First-principles data

PBEsol at r2SCAN's lattice gives a defect pair of S at the N position and Ca at the Ga position in wurtzite GaN (P6₃mc) (q = 0, C3v) an average distance between the defect S atom and 3 neighboring Ga atoms of 2.227 Å.